0.25 ML O(hcp)/Ru(0001)-(2×2), intact adsorbed N2, adsorbed at a surface density of 0.99 × 10¹⁴ per cm²; r²SCAN on r²SCAN+rVV10 geometries; work function with the adsorbate 5.28 eV
0.25 ML O(fcc)/Ir(111)-(2×2), intact adsorbed NH3, adsorbed at a surface density of 0.98 × 10¹⁴ per cm²; r²SCAN on r²SCAN+rVV10 geometries; work function with the adsorbate 4.78 eV